First-principles data

formula & system & functional & remark & result \\
\hline
CH3OH* → CH2OH* + H* on Ru(10-15) precovered with 1.2 dmbd nm⁻² & 1.69 nm² cell, dmbd: 2,3-dimethylbutadiene & harmonic transition-state theory on rev-vdW-DF2 & this method missed its lab check on clean surfaces' barriers & log10 of the forward rate constant in s⁻¹ (200 °C) 9.5; log10 of the forward rate constant in s⁻¹ (300 °C) 9.9; log10 of the forward rate constant in s⁻¹ (400 °C) 10.2; log10 of the backward rate constant in s⁻¹ (300 °C, per site at unit coverages) 4.9 \\
the reaction AlH(dmap)* → AlH* + dmap* on Al/Cu-terminated θ-CuAl2(101) & dmap: 1-dimethylamino-2-propoxide & harmonic transition-state theory on optB88-vdW//rev-vdW-DF2 & the same calculation in rev-vdW-DF2 missed its lab check on barriers; the surface itself rearranges; DFT didn't follow the whole path & log10 of the forward rate constant in s⁻¹ (200 °C) 0.8; log10 of the forward rate constant in s⁻¹ (300 °C) 2.8; log10 of the forward rate constant in s⁻¹ (400 °C) 4.3; log10 of the backward rate constant in s⁻¹ (300 °C, per site at unit coverages) 7.5 \\
Rh(100) surface reaction Rh(cod)* + O* → Rh(cyclo[CCH2CH2CHCHCH2CH2CH])* + OH* & cod: 1,5-cyclooctadiene & harmonic transition-state theory on r²SCAN+rVV10//rev-vdW-DF2 & the same calculation in rev-vdW-DF2 missed its lab check on barriers & log10 of the forward rate constant in s⁻¹ (200 °C, per site at unit coverages) 5.6; log10 of the forward rate constant in s⁻¹ (300 °C, per site at unit coverages) 6.7; log10 of the forward rate constant in s⁻¹ (400 °C, per site at unit coverages) 7.5; log10 of the backward rate constant in s⁻¹ (300 °C, per site at unit coverages) 4.0 \\
CH3CHC(ads) → CH2CHC(ads) + H(ads) on Al/Cu-terminated η2-CuAl(001) in the b < c < a axis setting & - & harmonic transition-state theory on r²SCAN+rVV10//rev-vdW-DF2 & the same calculation in rev-vdW-DF2 missed its lab check on barriers; the barrier may be too low, as DFT didn't follow the whole path & log10 of the forward rate constant in s⁻¹ (200 °C) 0.3; log10 of the forward rate constant in s⁻¹ (300 °C) 2.4; log10 of the forward rate constant in s⁻¹ (400 °C) 3.8; log10 of the backward rate constant in s⁻¹ (300 °C, per site at unit coverages) 3.8 \\